With DFT (r2SCAN), we obtain for Cs2InBiI6 [Fm-3m] a cell volume per atom of 50 Å^3/atom. Calculations on GaAl6Sb4As3 [R3m, no. 160] (under biaxial strain of +1.5% in the (0001) plane) with DFT (PBEsol) yield a cell volume per atom of 27 Å^3/atom.